First-principles data

r2SCAN+rVV10 with HSE06 band edges predicts that 1L-YOBr/1L-antimonene (remark: this method failed a lab check: barrier for holes) has a hole barrier from the lower sheet into the upper of 3.21 eV.
r2SCAN+rVV10 with HSE06 band edges gives 1L-LaOCl/1L-ZrSe2 (remark: this method failed a lab check: barrier for holes) a hole barrier from the lower sheet into the upper of 2.05 eV.
r2SCAN+rVV10 with HSE06 band edges predicts that 1L-MoSSe/1L-MoSe2 (remark: this method failed a lab check: barrier for holes) has a hole barrier from the lower sheet into the upper of -0.0313 eV.
r2SCAN+rVV10 with HSE06 band edges gives 1L-PdS2/1L-WSeTe (remark: this method failed a lab check: barrier for holes) a hole barrier from the lower sheet into the upper of 1.48 eV.
r2SCAN+rVV10 with HSE06 band edges predicts that 1L-WSeS/1L-MoSe2 (remark: this method failed a lab check: barrier for holes) has a hole barrier from the lower sheet into the upper of 0.264 eV.
r2SCAN+rVV10 with HSE06 band edges predicts that 1L-WSe2/1L-BiBrTe (remark: this method failed a lab check: barrier for holes) has a hole barrier from the lower sheet into the upper of -0.661 eV.
r2SCAN+rVV10 with HSE06 band edges gives 1L-Mg(OH)2/1L-ZrNI (remark: this method failed a lab check: barrier for holes) a hole barrier from the lower sheet into the upper of 0.250 eV.
r2SCAN+rVV10 with HSE06 band edges gives 1L-WTeS/1L-PtSe2 (remark: this method failed a lab check: barrier for holes) a hole barrier from the lower sheet into the upper of 0.170 eV.
r2SCAN+rVV10 with HSE06 band edges predicts that MoO3 on CdI2 (remark: unreliable, as it has next to no gap; this method failed a lab check: barrier for holes) has a hole barrier from the lower sheet into the upper of 2.55 eV.
r2SCAN+rVV10 with HSE06 band edges gives 1L-Bi2Te3/1L-WS2 (remark: this method failed a lab check: barrier for holes) a hole barrier from the lower sheet into the upper of -0.209 eV.
r2SCAN+rVV10 with HSE06 band edges predicts that 1L-MoSeTe/1L-ZrSe2 (remark: unreliable, as it has next to no gap; this method failed a lab check: barrier for holes) has a hole barrier from the lower sheet into the upper of -0.806 eV.
r2SCAN+rVV10 with HSE06 band edges predicts that 1L-PbI2/1L-phosphorene (remark: this method failed a lab check: barrier for holes) has a hole barrier from the lower sheet into the upper of 1.41 eV.